Simulation summary

Calculations on a (0001)-oriented hexagonal GeO2 surface (5.6 Å film) with DFT-LDA (remark: doubtful) yield a mean nearest-neighbour (NN) spacing of 1.694 Å, an extent of the slab's atomic coordinates along the surface normal of 4.495 Å and a minimum distance between any two atoms of 1.629 Å.